DFT results

According to r²SCAN with semicore states, an O atom (bonded to 4 In at 2.11 to 2.34 Å) in glassy In2O3 (defect-free, melt-quenched sample 3) (remark: such values missed their lab check; a learned potential made the glass) has a nuclear quadrupole coupling constant C_Q of ¹⁷O of -1.81 MHz. According to r²SCAN with semicore states, an O atom (bonded to 3 In and 1 Ga at 1.82 to 2.43 Å) in melt-quenched amorphous InGaZnO4 (quench rate 3 K/ps) (defect-free, melt-quenched sample 4) (remark: such values missed their lab check; a learned potential made the glass) has a nuclear quadrupole coupling constant C_Q of ¹⁷O of 4.27 MHz. According to LAK on r²SCAN geometries, an O atom (bonded to 1 In, 1 Ga and 1 Zn; to 2 In, 1 Ga and 1 Zn without the defect; 2.43 Å from the defect) at an O vacancy holding one H (charge -1; as H on metal; the missing O was bonded to 1 In, 1 Ga and 2 Zn; nearest metals In at 1.7 Å, In at 2.1 Å, Zn at 2.2 Å, Ga at 2.7 Å and Zn at 3.2 Å) in amorphous In-Ga-Zn-O (In:Ga:Zn = 1:1:2) (remark: such values missed their lab check; a learned potential made the glass; metals trap two of the electrons, and in HSE06 such forms are almost never as stable as charge +1; includes a lasting rearrangement of the glass) has a nuclear quadrupole coupling constant C_Q of ¹⁷O of 4.30 MHz. At the DFT (r2SCAN) level, an O atom (bonded to 3 In at 2.10 to 2.14 Å) (the higher in coupling of 2 such) in amorphous In-Ga-Zn-O (In:Ga:Zn = 3:1:1) (defect-free, melt-quenched sample 3) (remark: such values missed their lab check; a learned potential made the glass) shows a nuclear quadrupole coupling constant C_Q of ¹⁷O of 5.09 MHz and an asymmetry parameter of the nuclear quadrupole interaction of 0.41. According to HSE06 on r²SCAN geometries, an O atom (neighbours Ga at 1.86 Å (which has 4 O), Ga at 1.87 Å (4 O), Zn at 1.97 Å (4 O); 2.23 Å from the defect) at an O vacancy (charge +2; the missing O was bonded to 2 Ga and 1 Zn; nearest metals Ga at 2.0 Å, Zn at 2.4 Å, Ga at 2.9 Å, Ga at 3.0 Å and Ga at 3.1 Å) in amorphous gallium-zinc oxide (5:1 Ga:Zn) (remark: such values missed their lab check; a learned potential made the glass; includes a lasting rearrangement of the glass) has a nuclear quadrupole coupling constant C_Q of ¹⁷O of 6.22 MHz and an asymmetry parameter of the nuclear quadrupole interaction of 0.19. At the HSE06 on r²SCAN geometries level, an O atom (bonded to 1 In and 2 Ga; 3.27 Å from the defect) at an O vacancy (charge 0; the missing O was bonded to 1 Ga and 2 Zn; nearest metals Ga at 1.6 Å, Zn at 1.6 Å, Zn at 2.8 Å, Zn at 3.0 Å and Zn at 3.3 Å) in amorphous In-Ga-Zn oxide (In:Ga:Zn = 2:1:1) (remark: such values missed their lab check; a learned potential made the glass) shows a nuclear quadrupole coupling constant C_Q of ¹⁷O of 5.42 MHz. At the DFT (r2SCAN) level, an O atom (bonded to 1 In and 3 Zn; 3.17 Å from the defect) at an O vacancy holding one H (charge +1; as H on metal; the missing O was bonded to 2 In and 2 Zn; nearest metals Zn at 1.8 Å, Zn at 1.9 Å, In at 2.2 Å, In at 2.6 Å and Ga at 3.4 Å) in amorphous In-Ga-Zn oxide (In:Ga:Zn = 2:1:2) (remark: such values missed their lab check; a learned potential made the glass) shows a nuclear quadrupole coupling constant C_Q of ¹⁷O of 1.44 MHz and an asymmetry parameter of the nuclear quadrupole interaction of 0.59. At the HSE06 on r²SCAN geometries level, an O atom (bonded to 4 Ga; 2.88 Å from the defect) at an O vacancy holding two H (charge +2; as one H on metal and a hydroxyl; the missing O was bonded to 3 Ga; nearest metals Ga at 1.8 Å, Ga at 1.9 Å, Ga at 2.4 Å, Ga at 3.1 Å and Ga at 3.5 Å) in amorphous Ga2O3 (remark: such values missed their lab check; a learned potential made the glass) shows a nuclear quadrupole coupling constant C_Q of ¹⁷O of -1.91 MHz. At the LAK on r²SCAN geometries level, an O atom (bonded to 3 In and 1 Zn; 3.41 Å from the defect) at an O vacancy (charge +2; the missing O was bonded to 2 In, 1 Ga and 1 Zn; nearest metals Zn at 2.0 Å, In at 2.3 Å, In at 2.4 Å, Ga at 2.5 Å and Ga at 2.7 Å) in amorphous In-Ga-Zn oxide (In:Ga:Zn = 4:2:3) (remark: such values missed their lab check; a learned potential made the glass) shows a nuclear quadrupole coupling constant C_Q of ¹⁷O of 3.69 MHz. At the DFT (r2SCAN) level, an O atom (bonded to 4 Zn; 3.51 Å from the defect) at an O vacancy holding one H (charge +1; as H on metal; the missing O was bonded to 2 Ga and 2 Zn; nearest metals Ga at 1.8 Å, Ga at 2.3 Å, Zn at 2.3 Å, Zn at 2.5 Å and Zn at 3.2 Å) in amorphous In-Ga-Zn oxide (In:Ga:Zn = 1:3:6) (remark: such values missed their lab check; a learned potential made the glass) shows a nuclear quadrupole coupling constant C_Q of ¹⁷O of -1.99 MHz and an asymmetry parameter of the nuclear quadrupole interaction of 0.29. At the HSE06 on r²SCAN geometries level, an O atom (bonded to 2 In and 1 Ga at 1.85 to 2.17 Å) in amorphous In-Ga-Zn oxide (In:Ga:Zn = 2:2:1) (defect-free, quenched sample 7) (remark: such values missed their lab check; a learned potential made the glass) shows a nuclear quadrupole coupling constant C_Q of ¹⁷O of 4.53 MHz. At the HSE06 on r²SCAN geometries level, an O atom (bonded to 4 Zn; 2.91 Å from the defect) at interstitial H (charge +1; as a hydroxyl; nearest metals Zn at 2.5 Å, Zn at 2.5 Å, Zn at 2.5 Å, Zn at 2.6 Å and Zn at 2.7 Å) in amorphous indium-zinc oxide (1:3 In:Zn) (remark: such values missed their lab check; a learned potential made the glass) shows a nuclear quadrupole coupling constant C_Q of ¹⁷O of -3.33 MHz. According to HSE06 on r²SCAN geometries, an O atom (bonded to 2 Ga and 1 Zn; 3.16 Å from the defect) at interstitial H (charge +1; as a hydroxyl; nearest metals Zn at 2.4 Å, In at 2.5 Å, In at 2.8 Å, Ga at 2.9 Å and Zn at 2.9 Å) in amorphous In-Ga-Zn oxide (In:Ga:Zn = 1:3:2) (remark: such values missed their lab check; a learned potential made the glass) has a nuclear quadrupole coupling constant C_Q of ¹⁷O of 4.60 MHz. At the HSE06 on r²SCAN geometries level, an O atom (bonded to 3 In and 1 Ga; 2.76 Å from the defect) at interstitial H (charge +1; as a hydroxyl; nearest metals In at 2.5 Å, In at 2.6 Å, Ga at 2.6 Å, In at 2.6 Å and In at 2.7 Å) in amorphous indium-gallium oxide (2:1 In:Ga) (remark: such values missed their lab check; a learned potential made the glass) shows a nuclear quadrupole coupling constant C_Q of ¹⁷O of 2.17 MHz. According to LAK on r²SCAN geometries, an O atom (neighbours Ga at 1.85 Å (which has 4 O), Zn at 1.98 Å (4 O), Zn at 2.00 Å (4 O), Zn at 2.31 Å (4 O); 3.37 Å from the defect) at an O vacancy holding one H (charge +1; as H on metal; the missing O was bonded to 2 Ga and 1 Zn; nearest metals Ga at 1.8 Å, Zn at 1.9 Å, Zn at 2.5 Å, Ga at 3.2 Å and Zn at 3.6 Å) in amorphous gallium-zinc oxide (1:2 Ga:Zn) (remark: such values missed their lab check; a learned potential made the glass; includes a lasting rearrangement of the glass) has a nuclear quadrupole coupling constant C_Q of ¹⁷O of 2.61 MHz and an asymmetry parameter of the nuclear quadrupole interaction of 0.18. According to LAK on r²SCAN geometries, an O atom (bonded to 1 In, 1 Ga and 2 Zn at 1.86 to 2.20 Å) (the higher in coupling of 2 such) in amorphous In-Ga-Zn-O (In:Ga:Zn = 2:1:3) (defect-free, melt-quenched sample 2) (remark: such values missed their lab check; a learned potential made the glass) has a nuclear quadrupole coupling constant C_Q of ¹⁷O of 2.45 MHz.